Calculated properties

[rev-vdW-DF2] WC-type tantalum(III) nitride, Pd_{Ta}, x_Pd = 25%: density of states N(E) averaged over approximately E_F ± 0.4 eV = 0.331 states/eV per atom
[GGA-PBEsol] hexagonal Zn2Mo3O8 (P63mc), Pb_{Mo}, 1 in every 6 substituted (remark: doubtful: this method may have relaxed the cell to another structure than the given one): density of states N(E) averaged over approximately E_F ± 0.4 eV = 0.162 states/eV per atom